First-principles data

Formula & Symmetry & Method & Average Bader charge of Rb [e] & Average Bader charge of Tc [e] & Average Bader charge of I [e] & Average Bader charge of Br [e] \\
\hline
Rb2TcIBr5 & I4mm & r2SCAN+rVV10 & 0.86 & 1.36 & -0.41 & -0.54 \\